Computed values

1. CHf2O6 [C222]: MACE-MPA-0 (machine-learned potential) lowest optical phonon at the zone centre (negative if imaginary) -74.25 cm⁻¹
2. Ca₂Sb [I4/mmm, #139]: vdW-DF2 formation energy -0.95 eV/atom